{"compound": "AgAl₅Te₈", "space_group": "P4̄2m", "method": "AMSET without the carriers' screening of phonons (r²SCAN's bands fitted to HSE06's, with spin-orbit coupling)", "Seebeck coefficient with 10¹⁹ holes per cm³ at 600 K by AMSET [μV/K]": 500, "rate at which polar phonons scatter holes in the pure crystal at 600 K [per ps]": 135.7}
{"compound": "Ba2InO3Cl", "space_group": "P4/nmm", "system": "temperature: 600, bands: hse06, carriers: holes, doping: 19", "method": "AMSET without the carriers' screening of phonons (r²SCAN's bands fitted to HSE06's, with spin-orbit coupling)", "Seebeck coefficient with 10¹⁹ holes per cm³ at 600 K by AMSET [μV/K]": 391, "peak power factor with holes at 600 K by AMSET [μW/(cm K²)]": 1.7, "peak power factor with holes at 600 K by AMSET along the best axis [μW/(cm K²)]": 2.5, "ratio of the best axis's peak power factor with holes at 600 K by AMSET to the worst axis's at that doping": 1000, "peak figure of merit with holes at 600 K for an assumed lattice": 0.09}
{"compound": "Mg₃TeSe₂", "space_group": "Cmc2₁", "system": "temperature: 600, bands: hse06, carriers: holes, doping: 19", "method": "AMSET without the carriers' screening of phonons (r²SCAN's bands fitted to HSE06's, with spin-orbit coupling)", "Seebeck coefficient with 10¹⁹ holes per cm³ at 600 K by AMSET [μV/K]": 474, "peak power factor with holes at 600 K by AMSET [μW/(cm K²)]": 2.8, "peak power factor with holes at 600 K by AMSET along the best axis [μW/(cm K²)]": 4.5, "ratio of the best axis's peak power factor with holes at 600 K by AMSET to the worst axis's at that doping": 2.7, "peak figure of merit with holes at 600 K for an assumed lattice": 0.15}
{"compound": "AlSb", "space_group": "F-43m", "method": "AMSET without the carriers' screening of phonons (r²SCAN's bands fitted to HSE06's, with spin-orbit coupling)", "Seebeck coefficient with 10¹⁹ holes per cm³ at 600 K by AMSET [μV/K]": 347, "rate at which polar phonons scatter holes in the pure crystal at 600 K [per ps]": 22.1, "share of polar phonons in the pure crystal's scattering of holes at 600 K [%]": 81, "conductivity with 10¹⁹ holes per cm³ at 600 K by AMSET [S/cm]": 147}
{"compound": "AgZnGaTe₃", "space_group": "C222₁", "system": "temperature: 600, bands: hse06, carriers: holes, doping: 19", "method": "AMSET without the carriers' screening of phonons (r²SCAN's bands fitted to HSE06's, with spin-orbit coupling)", "Seebeck coefficient with 10¹⁹ holes per cm³ at 600 K by AMSET [μV/K]": 355, "peak power factor with holes at 600 K by AMSET [μW/(cm K²)]": 18.0, "peak power factor with holes at 600 K by AMSET along the best axis [μW/(cm K²)]": 19.0, "ratio of the best axis's peak power factor with holes at 600 K by AMSET to the worst axis's at that doping": 1.2, "peak figure of merit with holes at 600 K for an assumed lattice": 0.67}